Relaxed structures from a DFT study of interstitial H in amorphous In2O3 (in cells of 150 atoms)

They can include metastable forms and reference structures, such as a clean host or a free molecule. Learned potentials proposed many of the starting structures, and made any amorphous part.

A periodic cell (HIn60O90, charge +1), relaxed in r2SCAN:
151
Lattice="12.582 0 0 0 12.582 0 0 0 12.582" pbc="T T T"
O 11.062 3.076 0.033
O 6.107 0.867 0.131
O 3.007 12.275 0.104
In 6.343 5.848 0.216
In 3.529 8.013 0.202
O 0.054 10.083 0.164
In 9.395 9.399 0.388
In 4.938 11.457 0.394
O 7.475 8.487 0.493
H 0.607 0.747 0.553
In 8.654 3.597 0.584
O 12.005 6.185 0.748
In 11.249 11.803 0.721
O 6.504 3.664 0.832
In 9.899 6.367 0.791
O 1.576 4.522 0.929
O 4.237 6.042 0.882
O 8.746 11.394 1.021
O 1.592 8.075 1.395
O 4.682 9.527 1.41
O 1.842 1.812 1.558
O 9.195 1.777 1.579
In 5.273 2.091 1.675
In 11.32 2.546 2.047
O 9.624 7.991 1.977
O 9.35 4.8 2.145
O 10.809 10.315 2.104
O 11.894 0.506 2.227
O 6.647 6.252 2.193
O 4.531 0.031 2.282
In 0.822 6.22 2.341
In 6.541 8.4 2.381
In 2.42 0.071 2.469
In 0.216 9.609 2.487
O 2.002 10.647 2.62
In 2.05 3.506 2.867
O 12.437 4.151 2.915
O 4.228 3.315 3.015
In 4.511 5.795 3.015
In 8.923 11.03 3.062
In 3.561 9.415 3.322
O 6.877 10.353 3.329
O 6.511 1.524 3.397
O 2.47 5.576 3.412
O 12.315 7.781 3.442
O 4.799 7.832 3.534
In 8.657 1.942 3.551
In 7.986 5.587 3.824
In 10.158 8.07 3.934
In 5.747 12.168 3.985
O 10.826 2.243 4.144
O 7.901 7.763 4.062
O 8.699 0.063 4.328
In 11.85 0.263 4.324
O 1.449 0.365 4.403
O 5.814 5.095 4.467
O 12.317 10.723 4.46
O 8.057 3.551 4.605
In 5.641 2.983 4.706
O 10.045 6 4.678
O 3.978 11.041 4.67
In 11.419 4.333 4.792
O 9.408 10.001 4.814
O 1.797 3.192 4.934
O 2.212 8.86 5.047
In 7.244 9.303 5.338
In 1.716 10.969 5.398
O 0.342 5.612 5.472
In 0.479 7.639 5.483
O 4.687 1.252 5.657
O 11.127 8.271 5.947
O 6.579 11.365 5.855
In 2.449 1.575 5.961
O 10.767 12.527 6.212
In 2.027 4.727 6.314
O 7.899 5.742 6.282
In 10.993 10.351 6.322
In 5.767 5.769 6.447
O 5.634 8.087 6.401
In 8.481 12.378 6.389
O 3.651 5.975 6.491
In 9.578 6.928 6.643
O 6.176 3.519 6.723
In 8.396 3.735 6.704
In 4.575 11.541 6.708
O 10.708 3.743 6.758
In 3.405 8.019 6.77
O 2.599 12.325 6.889
O 8.41 8.629 6.977
O 0.398 10.829 7.092
O 8.798 1.684 7.344
In 11.131 1.631 7.533
O 0.665 1.739 7.51
O 3.234 2.997 7.461
O 1.236 7.746 7.477
O 3.56 9.927 7.548
In 5.101 2.065 7.815
O 8.442 11.285 8.112
O 0.9 4.717 8.173
In 6.829 8.201 8.173
O 5.285 0.008 8.326
O 6.154 6.201 8.514
O 10.314 6.568 8.529
In 1.2 12.468 8.513
In 0.419 9.377 8.564
O 10.889 9.799 8.566
In 11.201 4.664 8.714
O 8.703 4.224 8.796
In 1.855 3.037 9.088
O 3.323 7.562 9.052
O 11.679 0.139 9.253
O 5.867 9.653 9.312
O 10.731 2.662 9.411
In 6.736 11.668 9.431
In 8.467 2.213 9.453
O 6.304 2.331 9.466
In 1.375 6.425 9.492
In 3.688 9.592 9.566
O 1.657 10.736 9.705
In 9.96 11.478 9.669
O 2.439 1.11 9.819
In 4.594 6.145 9.874
O 8.011 7.679 9.933
In 10.18 8.218 9.884
In 7.775 5.592 9.953
O 3.012 4.737 10.081
O 0.063 8.099 10.114
O 8.281 0.226 10.208
O 12.182 5.441 10.403
O 5.969 4.874 10.931
O 9.142 9.957 10.896
In 11.636 1.594 10.974
O 0.856 2.842 11.059
In 6.801 9.012 11.217
In 5.982 2.756 11.443
O 8.188 2.475 11.52
O 5.293 7.478 11.463
O 6.343 11.053 11.505
O 2.072 6.797 11.604
O 3.392 9.753 11.585
O 10.332 0.109 11.724
In 1.669 10.955 11.796
In 2.419 1.576 11.909
O 10.559 7.899 11.945
O 8.448 5.516 12.048
In 12.54 4.472 12.157
In 3.092 4.831 12.197
In 0.184 7.874 12.192
O 0.422 0.309 12.268
O 4.019 2.863 12.33
In 8.211 0.421 12.357

A periodic cell (HIn60O90, charge +1), relaxed in HSE06:
151
Lattice="12.582 0 0 0 12.582 0 0 0 12.582" pbc="T T T"
O 11.07 3.078 0.05
O 6.138 0.867 0.146
O 0.079 10.101 0.148
O 3.028 12.258 0.065
In 6.321 5.824 0.216
In 3.513 7.999 0.197
In 9.393 9.435 0.373
In 4.949 11.464 0.398
O 7.48 8.536 0.496
H 0.636 0.782 0.571
In 8.642 3.623 0.589
O 11.988 6.185 0.73
In 11.311 11.824 0.722
O 6.499 3.658 0.825
In 9.885 6.403 0.778
O 1.551 4.495 0.919
O 4.223 6.031 0.875
O 8.732 11.407 1.034
O 1.56 8.069 1.376
O 4.655 9.536 1.395
O 1.879 1.789 1.58
O 9.18 1.832 1.611
In 5.294 2.079 1.683
O 9.656 8.031 1.962
In 11.304 2.563 2.062
O 9.32 4.852 2.126
O 10.835 10.349 2.08
O 11.875 0.538 2.245
O 6.627 6.263 2.179
O 4.546 0.019 2.278
In 0.809 6.213 2.317
In 6.538 8.404 2.366
In 2.443 0.064 2.5
In 0.218 9.603 2.481
O 1.994 10.65 2.633
In 2.059 3.501 2.871
O 12.436 4.146 2.936
O 4.239 3.289 3.007
In 4.51 5.814 3.013
In 8.94 11.027 3.059
In 3.566 9.437 3.324
O 6.891 10.34 3.328
O 6.506 1.515 3.427
O 2.472 5.569 3.352
O 12.325 7.782 3.444
O 4.789 7.849 3.499
In 8.655 1.937 3.582
In 7.976 5.586 3.817
In 10.159 8.052 3.925
O 7.902 7.752 4.042
In 5.768 12.145 3.975
O 10.825 2.257 4.157
O 8.7 0.053 4.332
In 11.86 0.282 4.328
O 1.452 0.366 4.416
O 5.805 5.089 4.458
O 12.318 10.746 4.459
O 8.071 3.562 4.609
In 5.613 2.978 4.708
O 10.042 6.006 4.691
O 3.992 11.055 4.662
In 11.418 4.349 4.808
O 9.424 9.981 4.789
O 1.873 3.201 4.945
O 2.212 8.875 5.048
In 7.251 9.29 5.323
In 1.703 10.968 5.405
O 0.36 5.608 5.476
In 0.479 7.635 5.484
O 4.673 1.268 5.684
O 6.584 11.357 5.841
O 11.128 8.272 5.939
In 2.454 1.57 5.984
O 10.765 12.529 6.21
In 2.032 4.723 6.336
O 7.897 5.742 6.293
In 11.013 10.353 6.289
In 5.766 5.771 6.438
O 5.638 8.071 6.388
In 8.477 12.383 6.394
O 3.649 5.98 6.464
In 9.569 6.939 6.644
O 6.171 3.517 6.711
In 8.387 3.74 6.71
In 4.577 11.548 6.704
O 10.711 3.749 6.772
In 3.4 8.016 6.767
O 2.591 12.307 6.888
O 8.387 8.624 6.967
O 0.39 10.816 7.094
O 8.795 1.689 7.348
In 11.124 1.629 7.543
O 0.651 1.723 7.515
O 3.235 2.971 7.498
O 1.243 7.768 7.462
O 3.607 9.913 7.546
In 5.113 2.065 7.816
O 8.436 11.315 8.122
O 0.926 4.717 8.186
In 6.813 8.192 8.163
O 5.322 0.007 8.304
O 6.137 6.201 8.513
O 10.305 6.568 8.524
In 1.188 12.462 8.513
In 0.405 9.366 8.565
O 10.885 9.787 8.573
In 11.187 4.664 8.717
O 8.681 4.216 8.807
O 3.321 7.538 9.05
In 1.855 3.031 9.104
O 11.659 0.14 9.262
O 5.873 9.634 9.31
O 10.726 2.66 9.414
In 6.736 11.663 9.447
In 8.458 2.207 9.461
O 6.301 2.317 9.477
In 1.381 6.412 9.514
In 3.693 9.562 9.552
O 1.647 10.733 9.687
In 9.953 11.476 9.661
O 2.404 1.101 9.827
In 4.593 6.134 9.882
O 7.998 7.676 9.926
In 10.154 8.223 9.878
In 7.762 5.593 9.954
O 3.021 4.732 10.104
O 0.094 8.082 10.111
O 8.28 0.223 10.235
O 12.184 5.415 10.389
O 5.974 4.866 10.929
O 9.147 9.966 10.888
In 11.636 1.601 10.978
O 0.855 2.833 11.065
In 6.778 8.996 11.219
In 5.986 2.748 11.447
O 8.195 2.486 11.53
O 5.293 7.457 11.473
O 6.286 11.025 11.481
O 2.063 6.773 11.618
O 3.349 9.696 11.55
O 10.354 0.125 11.756
In 1.687 10.95 11.77
In 2.428 1.564 11.908
O 10.559 7.924 11.931
O 8.434 5.534 12.05
In 12.528 4.469 12.149
In 3.078 4.812 12.211
In 0.178 7.878 12.184
O 0.441 0.333 12.296
O 4.02 2.85 12.316
In 8.25 0.452 12.38

A periodic cell (HIn60O90, charge -1), relaxed in r2SCAN:
151
Lattice="12.582 0 0 0 12.582 0 0 0 12.582" pbc="T T T"
O 6.106 0.857 0.13
O 10.903 3.251 0.074
O 3.054 12.165 0.121
In 6.241 5.717 0.188
In 3.444 7.899 0.215
In 9.519 9.677 0.185
O 12.475 10.102 0.307
In 8.68 3.707 0.547
O 7.768 8.425 0.51
In 5.003 11.452 0.462
O 6.465 3.635 0.807
O 11.861 6.21 0.756
In 9.711 6.697 0.807
In 11.632 12.176 0.789
O 1.468 4.431 0.911
O 4.125 5.939 0.852
O 8.706 11.389 1.068
O 1.526 8.018 1.341
O 4.724 9.44 1.345
O 9.101 1.849 1.581
O 2.615 1.879 1.648
In 5.076 2.087 1.649
O 10.229 8.57 1.902
In 11.282 2.744 2.049
O 9.206 5.092 2.085
O 6.534 6.298 2.122
O 12.464 0.999 2.163
In 0.759 6.181 2.304
In 6.511 8.439 2.265
O 4.596 12.455 2.312
In 2.472 12.566 2.397
In 0.09 9.59 2.489
O 1.968 10.559 2.507
O 11.098 11.273 2.571
In 2.107 3.538 2.886
O 12.5 4.23 2.981
In 4.503 5.823 3.019
O 4.33 3.504 3.056
In 8.964 11.109 3.097
O 6.42 1.537 3.343
In 3.542 9.412 3.311
O 6.892 10.334 3.314
O 2.45 5.624 3.39
O 12.35 7.735 3.466
O 4.824 7.874 3.549
In 8.566 1.909 3.567
In 7.923 5.591 3.816
O 7.993 7.759 3.843
In 10.184 8.049 3.922
In 12.099 0.055 4.017
O 10.563 2.553 3.978
In 5.761 12.185 4.031
O 1.659 0.204 4.363
O 8.565 0.062 4.471
O 5.832 5.231 4.511
O 7.896 3.542 4.593
O 12.484 10.514 4.577
In 5.665 3.052 4.703
O 10.026 6.009 4.657
O 9.463 9.959 4.743
O 3.978 10.975 4.717
In 11.382 4.348 4.814
O 1.848 3.147 4.928
O 2.269 8.771 5.07
In 7.218 9.221 5.21
H 11.598 0.784 5.522
In 0.507 7.597 5.476
In 1.812 10.884 5.513
O 0.327 5.566 5.566
O 4.747 1.253 5.662
O 6.504 11.256 5.839
In 2.475 1.511 5.942
O 11.145 8.212 5.937
O 7.924 5.719 6.274
In 11.016 10.302 6.268
In 2.034 4.663 6.351
O 5.65 8.139 6.409
In 5.803 5.821 6.507
O 3.661 5.93 6.541
In 9.596 6.9 6.637
In 8.224 12.281 6.569
In 8.35 3.695 6.696
O 10.654 3.657 6.747
O 6.113 3.578 6.762
In 3.415 7.97 6.78
O 8.4 8.587 6.833
In 4.59 11.449 6.773
O 2.653 12.318 6.953
O 0.403 10.879 7.135
O 10.245 12.089 7.09
O 8.608 1.657 7.332
In 11.132 1.47 7.47
O 3.217 2.95 7.454
O 1.219 7.727 7.493
O 0.661 1.7 7.556
O 3.49 9.874 7.564
In 5.1 2.034 7.804
O 0.877 4.662 8.186
In 6.878 8.458 8.175
O 7.978 10.968 8.227
O 10.878 9.646 8.446
O 5.277 12.553 8.357
O 6.194 6.367 8.527
O 10.232 6.496 8.544
In 0.412 9.372 8.551
In 1.23 12.455 8.577
In 11.149 4.573 8.68
O 8.683 4.199 8.8
In 1.859 3.004 9.112
O 3.287 7.5 9.074
O 11.717 0.034 9.306
O 10.724 2.553 9.344
In 9.89 11.416 9.281
O 6.304 2.203 9.468
In 8.475 2.183 9.458
In 1.333 6.39 9.479
O 5.721 9.605 9.466
In 3.592 9.521 9.606
O 1.67 10.687 9.711
In 6.636 11.705 9.651
In 4.609 6.11 9.844
In 10.207 8.195 9.843
O 2.458 1.117 9.853
In 7.802 5.656 9.907
O 8.023 7.769 9.918
O 3.007 4.723 10.023
O 0.059 8.116 10.131
O 8.386 0.189 10.21
O 12.093 5.444 10.337
O 5.99 4.83 10.831
O 9.298 10.042 10.753
In 11.713 1.493 10.887
O 0.81 2.87 11.09
In 6.775 8.892 11.298
In 5.977 2.717 11.423
O 8.169 2.523 11.507
O 5.287 7.398 11.532
O 1.952 6.668 11.598
O 3.189 9.58 11.614
O 6.412 10.938 11.631
In 1.587 10.914 11.827
O 10.529 7.949 11.889
O 0.561 0.203 11.998
O 10.381 0.338 11.981
In 2.332 1.485 11.984
O 8.392 5.601 12.015
In 12.424 4.531 12.12
In 2.976 4.732 12.145
O 3.987 2.839 12.168
In 0.123 7.852 12.208
In 8.315 0.533 12.447

A periodic cell (HIn60O90, charge -1), relaxed in HSE06:
151
Lattice="12.582 0 0 0 12.582 0 0 0 12.582" pbc="T T T"
O 6.143 0.858 0.144
O 3.068 12.161 0.117
O 10.855 3.375 0.172
In 6.241 5.724 0.197
In 3.436 7.901 0.205
In 9.441 9.629 0.172
O 12.541 10.064 0.289
In 5.008 11.46 0.45
O 7.661 8.486 0.478
In 8.671 3.717 0.567
O 11.892 6.232 0.746
O 6.465 3.643 0.807
O 4.129 5.944 0.843
In 9.757 6.651 0.803
In 11.629 12.142 0.78
O 1.461 4.43 0.899
O 8.775 11.399 1.058
O 1.55 8.01 1.35
O 4.715 9.464 1.349
O 9.055 1.867 1.6
O 2.503 1.861 1.653
In 5.151 2.082 1.661
O 10.107 8.501 1.886
In 11.279 2.768 2.083
O 9.164 5.117 2.1
O 6.518 6.314 2.121
O 12.353 0.985 2.173
In 0.776 6.178 2.294
In 6.501 8.448 2.272
O 4.622 12.483 2.298
In 2.518 12.565 2.415
In 0.157 9.581 2.477
O 1.999 10.572 2.527
O 11.154 11.174 2.536
In 2.112 3.53 2.895
O 4.34 3.455 3.04
O 12.525 4.242 3.003
In 4.508 5.826 3.007
In 8.998 11.105 3.086
O 2.471 5.604 3.345
In 3.555 9.417 3.317
O 6.918 10.341 3.316
O 6.434 1.515 3.388
O 12.346 7.751 3.447
O 4.811 7.874 3.522
In 8.569 1.933 3.588
In 7.907 5.603 3.822
O 7.963 7.765 3.874
In 10.173 8.056 3.907
In 12.135 0.002 4.001
O 10.512 2.673 3.982
In 5.782 12.156 4.012
O 8.63 0.069 4.445
O 1.681 0.202 4.364
O 5.815 5.215 4.501
O 7.87 3.553 4.611
O 12.514 10.516 4.588
In 5.656 3.041 4.712
O 10.011 6.042 4.676
O 9.476 9.96 4.735
O 4.009 10.981 4.71
In 11.375 4.403 4.822
O 1.921 3.159 4.948
O 2.27 8.78 5.068
In 7.23 9.236 5.224
H 11.55 0.829 5.41
In 0.495 7.615 5.471
In 1.83 10.882 5.522
O 0.347 5.585 5.557
O 4.739 1.271 5.694
O 6.528 11.28 5.832
O 11.137 8.228 5.922
In 2.49 1.511 5.958
O 7.914 5.728 6.301
In 11.04 10.313 6.262
In 2.028 4.664 6.371
O 5.643 8.1 6.393
In 5.783 5.799 6.493
O 3.649 5.93 6.529
In 8.268 12.316 6.534
In 9.578 6.934 6.64
In 8.343 3.712 6.708
O 6.108 3.578 6.763
O 10.658 3.681 6.762
In 3.402 7.963 6.775
In 4.609 11.468 6.77
O 8.367 8.603 6.866
O 2.659 12.307 6.947
O 10.292 12.121 7.044
O 0.422 10.857 7.139
O 8.617 1.681 7.334
In 11.133 1.494 7.451
O 0.648 1.673 7.547
O 3.216 2.922 7.499
O 1.219 7.747 7.476
O 3.543 9.865 7.547
In 5.109 2.037 7.814
O 0.907 4.66 8.2
In 6.829 8.355 8.165
O 8.029 11.078 8.209
O 10.877 9.645 8.438
O 5.283 12.556 8.364
O 6.159 6.31 8.531
O 10.246 6.517 8.526
In 0.4 9.359 8.557
In 1.229 12.435 8.562
In 11.102 4.572 8.7
O 8.693 4.205 8.828
In 1.853 2.997 9.131
O 3.277 7.482 9.066
O 10.729 2.526 9.336
In 9.894 11.416 9.266
O 11.722 12.572 9.306
O 5.737 9.587 9.418
O 6.309 2.213 9.476
In 8.48 2.177 9.472
In 1.32 6.379 9.497
In 3.601 9.502 9.581
In 6.662 11.715 9.634
O 1.68 10.668 9.693
In 10.18 8.201 9.838
O 2.39 1.109 9.876
In 7.773 5.635 9.936
In 4.582 6.09 9.854
O 7.992 7.745 9.915
O 3.004 4.7 10.067
O 0.056 8.092 10.123
O 8.396 0.195 10.249
O 12.093 5.402 10.329
O 9.327 10.042 10.742
In 11.755 1.437 10.842
O 5.974 4.829 10.853
O 0.775 2.843 11.112
In 6.705 8.887 11.264
In 5.979 2.715 11.432
O 8.166 2.549 11.511
O 5.253 7.384 11.512
O 1.946 6.67 11.598
O 3.201 9.566 11.583
O 6.349 10.932 11.577
In 1.618 10.912 11.804
O 10.511 7.937 11.88
O 0.567 0.163 12.012
O 10.416 0.427 12.024
In 2.314 1.478 12.016
O 8.372 5.615 12.033
In 12.42 4.523 12.123
O 3.989 2.811 12.198
In 2.987 4.717 12.173
In 0.125 7.867 12.199
In 8.351 0.57 12.463

A periodic cell (HIn60O90, charge -1), relaxed in r2SCAN:
151
Lattice="12.582 0 0 0 12.582 0 0 0 12.582" pbc="T T T"
O 6.01 0.851 0.044
O 10.955 3.146 0.073
In 6.313 5.763 0.162
In 3.558 7.993 0.173
O 2.911 12.174 0.211
O 0.266 9.664 0.256
In 9.558 9.669 0.31
In 4.877 11.416 0.326
In 8.633 3.626 0.404
O 7.72 8.447 0.491
O 6.471 3.621 0.761
O 4.249 5.95 0.823
O 11.972 6.236 0.812
In 9.769 6.587 0.782
In 11.353 12.574 0.901
O 1.526 4.523 0.956
O 8.432 11.361 1.03
O 8.962 1.758 1.421
O 4.781 9.507 1.365
In 5.212 2.037 1.619
O 1.964 1.827 1.655
O 2.161 8.002 1.79
O 10.888 10.803 1.847
O 10.038 8.309 1.924
O 9.368 4.853 1.974
O 6.676 6.229 2.121
In 11.029 3.111 2.163
O 4.518 12.552 2.224
In 0.923 6.287 2.336
In 6.561 8.415 2.283
In 0.048 9.702 2.43
In 2.419 0.026 2.481
O 11.677 1.108 2.556
O 1.885 10.645 2.777
In 2.059 3.5 2.927
O 4.271 3.291 2.975
In 4.525 5.814 2.964
In 8.99 11.063 3.006
O 12.504 4.268 3.073
In 3.396 9.185 3.179
O 6.956 10.299 3.32
O 6.427 1.378 3.402
In 8.465 1.894 3.389
O 2.52 5.54 3.434
O 12.404 7.851 3.431
O 4.886 7.83 3.517
H 10.113 3.001 3.74
In 7.948 5.549 3.815
O 7.969 7.725 3.896
In 10.181 7.981 3.937
In 5.707 11.977 3.855
O 9.076 0.148 4.267
O 1.453 0.359 4.414
O 5.761 5.097 4.449
O 12.197 10.79 4.411
In 11.783 0.357 4.503
O 7.875 3.468 4.545
O 10.063 5.944 4.533
O 3.979 10.942 4.618
In 5.58 2.956 4.689
O 9.439 9.94 4.714
O 2.01 3.229 4.994
In 11.534 4.304 4.995
O 2.248 8.822 5.072
In 7.314 9.224 5.257
In 1.701 10.948 5.272
O 11.55 2.2 5.491
In 0.542 7.618 5.47
O 0.453 5.604 5.575
O 4.623 1.273 5.713
O 6.631 11.389 5.75
In 2.38 1.544 6.02
O 11.155 8.139 5.958
O 7.866 5.727 6.136
In 10.979 10.233 6.271
In 8.488 12.371 6.329
In 2.108 4.701 6.438
In 5.776 5.786 6.426
O 5.686 8.125 6.363
O 10.656 12.304 6.403
O 3.692 5.996 6.61
In 9.671 6.675 6.642
In 4.578 11.522 6.615
O 6.117 3.533 6.717
In 8.322 3.727 6.663
O 10.442 4.471 6.816
In 3.446 8.046 6.771
O 8.495 8.479 6.875
O 2.588 12.261 6.87
O 0.424 10.742 6.996
O 8.809 1.7 7.262
In 11.218 1.54 7.464
O 1.302 7.701 7.476
O 3.216 3.006 7.559
O 3.619 9.922 7.569
O 0.768 1.686 7.675
In 5.068 2.02 7.77
O 8.321 11.213 8.047
In 6.898 8.278 8.128
O 0.876 4.671 8.252
O 5.226 12.518 8.285
O 6.205 6.269 8.478
In 0.43 9.343 8.491
O 10.88 9.766 8.488
In 1.284 12.4 8.558
O 10.061 6.496 8.71
O 8.542 4.141 8.772
In 11.204 4.696 8.797
O 3.338 7.569 9.119
O 11.656 0.074 9.2
In 1.866 2.979 9.186
O 10.769 2.649 9.289
O 5.878 9.622 9.333
O 6.238 2.175 9.433
In 8.411 2.16 9.377
In 6.69 11.656 9.412
In 1.421 6.414 9.486
In 9.918 11.467 9.493
In 3.716 9.606 9.585
O 1.638 10.649 9.701
In 4.647 6.148 9.847
In 10.127 8.265 9.831
In 7.848 5.66 9.885
O 7.974 7.766 9.939
O 2.398 1.049 9.959
O 0.001 8.036 9.976
O 8.292 0.188 10.148
O 2.994 4.792 10.096
O 12.184 5.492 10.479
In 11.671 1.504 10.85
O 5.984 4.842 10.84
O 9.205 10.039 10.836
O 0.779 2.848 11.103
In 6.839 9.005 11.28
O 8.091 2.474 11.406
In 5.887 2.721 11.371
O 5.335 7.462 11.496
O 6.337 11.037 11.479
O 3.402 9.784 11.595
O 2 6.833 11.671
O 10.259 0.264 11.797
In 1.557 10.912 11.81
O 10.498 7.939 11.873
O 8.433 5.57 11.982
In 0.06 7.738 12.032
O 0.383 0.159 12.113
In 2.208 1.48 12.082
In 12.475 4.475 12.213
In 3.045 4.765 12.204
In 8.145 0.429 12.333
O 3.918 2.8 12.271

A periodic cell (HIn60O90, charge -1), relaxed in HSE06:
151
Lattice="12.582 0 0 0 12.582 0 0 0 12.582" pbc="T T T"
O 6.043 0.852 0.055
O 10.892 3.277 0.156
In 6.287 5.747 0.175
In 3.535 7.979 0.168
O 2.941 12.164 0.186
In 9.525 9.65 0.301
O 0.314 9.653 0.257
In 4.896 11.416 0.33
In 8.629 3.656 0.431
O 7.673 8.508 0.476
O 6.455 3.623 0.761
O 4.227 5.94 0.821
O 11.985 6.253 0.809
In 9.786 6.57 0.781
O 1.506 4.499 0.945
In 11.402 12.514 0.894
O 8.505 11.395 1.021
O 4.766 9.508 1.352
O 8.909 1.806 1.452
In 5.242 2.025 1.631
O 1.949 1.801 1.667
O 2.178 7.993 1.802
O 10.918 10.767 1.846
O 9.983 8.293 1.91
O 9.28 4.921 2.015
O 6.624 6.261 2.116
In 11.036 3.077 2.196
O 4.548 12.532 2.219
In 0.933 6.282 2.318
In 6.55 8.429 2.278
In 0.084 9.7 2.428
In 2.466 0.024 2.489
O 11.639 1.068 2.552
O 1.904 10.656 2.758
In 2.067 3.485 2.937
O 4.262 3.234 2.981
In 4.522 5.857 2.969
In 9.007 11.068 3.001
O 12.505 4.245 3.09
In 3.394 9.199 3.169
O 6.97 10.301 3.311
O 6.408 1.381 3.428
In 8.443 1.9 3.415
O 2.528 5.519 3.386
O 12.409 7.857 3.412
O 4.878 7.86 3.519
H 10.098 3.016 3.742
In 7.945 5.555 3.803
O 7.959 7.722 3.894
In 10.178 7.984 3.915
In 5.728 11.966 3.861
O 8.968 0.133 4.272
O 1.503 0.365 4.421
O 5.748 5.096 4.437
O 12.241 10.826 4.413
In 11.867 0.382 4.501
O 7.874 3.481 4.559
O 10.069 5.969 4.558
O 3.987 10.967 4.627
In 5.569 2.964 4.695
O 9.461 9.933 4.686
O 2.046 3.232 5.013
In 11.541 4.329 5.005
O 2.243 8.834 5.063
In 7.317 9.217 5.248
In 1.729 10.955 5.289
O 11.569 2.207 5.478
In 0.536 7.624 5.462
O 0.474 5.613 5.568
O 4.633 1.301 5.747
O 6.627 11.366 5.753
O 11.16 8.166 5.928
In 2.416 1.55 6.04
O 7.864 5.732 6.145
In 11.011 10.256 6.231
In 8.476 12.385 6.332
In 5.773 5.791 6.414
O 5.683 8.103 6.361
O 10.648 12.317 6.368
In 2.109 4.7 6.454
O 3.687 6 6.578
In 9.663 6.704 6.628
In 4.595 11.523 6.631
O 6.118 3.549 6.718
In 8.319 3.743 6.677
O 10.44 4.457 6.813
In 3.435 8.042 6.756
O 8.466 8.485 6.869
O 2.608 12.261 6.877
O 0.437 10.75 6.999
O 8.794 1.711 7.273
In 11.219 1.54 7.44
O 1.3 7.726 7.456
O 3.221 2.992 7.596
O 3.651 9.905 7.564
O 0.765 1.663 7.673
In 5.087 2.036 7.781
In 6.883 8.251 8.122
O 8.311 11.249 8.05
O 0.893 4.669 8.256
O 5.272 12.53 8.279
O 6.179 6.255 8.486
In 0.415 9.336 8.483
O 10.877 9.752 8.457
In 1.29 12.386 8.546
O 10.107 6.53 8.663
O 8.571 4.159 8.802
In 11.164 4.693 8.795
O 3.318 7.538 9.113
O 11.642 0.046 9.18
In 1.847 2.972 9.193
O 10.786 2.629 9.265
O 5.881 9.607 9.32
O 6.25 2.196 9.444
In 8.418 2.164 9.392
In 9.911 11.448 9.447
In 6.698 11.657 9.436
In 1.404 6.4 9.507
In 3.713 9.565 9.569
O 1.634 10.639 9.684
In 10.124 8.26 9.825
In 7.801 5.646 9.909
In 4.623 6.127 9.85
O 7.967 7.752 9.933
O 2.347 1.05 9.966
O 0.006 8.027 9.971
O 2.977 4.783 10.129
O 8.311 0.187 10.177
O 12.172 5.457 10.462
In 11.709 1.454 10.796
O 9.28 10.043 10.826
O 5.964 4.837 10.851
O 0.741 2.82 11.126
In 6.783 8.972 11.264
O 8.097 2.507 11.415
In 5.894 2.715 11.385
O 5.306 7.438 11.491
O 6.303 11.004 11.461
O 3.388 9.74 11.564
O 1.974 6.827 11.681
In 1.588 10.896 11.793
O 10.295 0.379 11.854
O 10.489 7.92 11.867
O 8.399 5.587 11.999
In 0.05 7.753 12.026
O 0.402 0.114 12.102
In 2.204 1.464 12.092
In 12.461 4.479 12.211
In 3.04 4.736 12.224
O 3.913 2.778 12.263
In 8.191 0.486 12.358
